{"formula": "monoclinic hafnium(IV) oxide", "case": "O-site Se, threefold O site, neutral, Se relaxed off-site, 1×10²⁰ cm⁻³, a < b < c", "xc": "r²SCAN + T-matrix and Boltzmann transport", "remark": "this method missed its lab check; the host's anharmonic force constants fit less well than usual", "lattice thermal conductivity at 300 K (along a) [W/(m K)]": 10.5, "lattice thermal conductivity at 300 K (along b) [W/(m K)]": 11.5, "lattice thermal conductivity at 300 K (perpendicular to a and b) [W/(m K)]": 9.04}